Calculated properties

Task: estimate the RPBE ΔSCF on r2SCAN+rVV10 geometries result for a C atom (in CH3; bonded to 3 H, and to 3 Ru of the surface) of reacted AlMe3 (split into C2H6Al (on O and Ru) and CH3 (on Ru)) on Ru(0001), with a quarter layer of O in hcp hollows (2×2) (coverage 0.99 per nm²) (remark: not checked against measurements; other products may be lower).
Answer: C 1s core-level shift with respect to C bound to 3 H and Al in gaseous TMA, after addition of the adsorbate-free surface work function -0.49 eV

Q: What does r2SCAN ΔSCF on r2SCAN+rVV10 geometries give for a C atom (in a molecule with no bond to the surface; bonded to 3 H and C) of intact adsorbed SiMe3(OEt) on α-cristobalite SiO$_{2}$ (101) with silanol number α$_{OH}$ = 4.9 nm⁻² (single silanols) (surface coverage 0.61 nm⁻²) (remark: not checked against measurements)?
A: The core-level C 1s binding-energy shift (relative to C bonded to 3 H and C in gaseous SiMe3(OEt)) is -0.02 eV, the initial-state part of the C 1s shift (relative to C bonded to 3 H and C in gaseous SiMe3(OEt)) is 0.59 eV and the final-state (screening) part of the C 1s shift (relative to C bonded to 3 H and C in gaseous SiMe3(OEt)) is -0.61 eV.

Task: estimate the r2SCAN ΔSCF on r2SCAN+rVV10 geometries result for a C atom (in C2H6N; bonded to 3 H and N; one of 2 alike) of the adsorbed product of the step Ti(NMe2)4 → Ti(NMe2)3* + NMe2* on Mo(110), with half a layer of O in threefold hollows (2×1) (coverage 0.89 per nm²) (remark: not checked against measurements; the product may have lower forms).
Answer: ΔBE(C 1s) relative to C bound to 3 H and N in TDMAT vapor, with the surface's pre-adsorption work function φ added -0.55 eV, initial-state part of the C 1s shift (relative to C bonded to 3 H and N in gaseous Ti(NMe2)4, after adding the adsorbate-free surface's work function) 1.59 eV and final-state (screening) part of the C 1s shift (relative to C bonded to 3 H and N in gaseous Ti(NMe2)4, after adding the adsorbate-free surface's work function) -2.14 eV

Q: What does PBEsol ΔSCF on r2SCAN+rVV10 geometries give for a C atom (in C9H24HfN3O3; bonded to 3 H and N; one of 3 alike) of the adsorbed product of the step O-Hf(NEtMe)3* + O3 → O-Hf(NEtMe)2(NMeCHMe-OOOH)* (earlier: Hf(NEtMe)4 binds at O-H and loses NEtMe as HNEtMe) on OH-terminated m-HfO$_{2}$($\bar{1}$11) (terminal OH: 2.3 nm⁻², bridging OH: 2.3 nm⁻²) (surface coverage 0.76 nm⁻²) (remark: not checked against measurements; the product may have lower forms)?
A: The C 1s BE shift with respect to C attached to 3 H and one N in gas-phase tetrakis(ethylmethylamino)hafnium is 0.06 eV.

Q: What does HSE06 ΔSCF on r2SCAN+rVV10 geometries give for a C atom (in C4H8O; bonded to 3 H and C) of reacted butanal (inserted into a surface Si-Si bond) on Si(100)-2×1 surface saturated with H–Si–Si–OH dimers, all oriented the same way within a row (surface coverage 0.85 nm⁻²) (remark: not checked against measurements; other products may be lower)?
A: The core-level C 1s binding-energy shift (relative to C bonded to 3 H and C in gaseous butanal) is -1.32 eV.